| compound | system | theory | remark | infrared intensity (per cell, field normal to the surface) [km/mol] |
|---|---|---|---|---|
| OH-terminated α-cristobalite SiO₂(101) with 4.9 single Si-OH groups per nm² | band of the bend of OH bonded to Si (the higher in wavenumber of 2 such; one mode per cell) at the reacting site after the step O-H* + Hf(OMe)4 → O-Hf(OMe)3* + MeOH, supercell cross-section 1.6 nm² | r²SCAN+rVV10 | not checked against measurements; the product may have lower forms | 0.3 |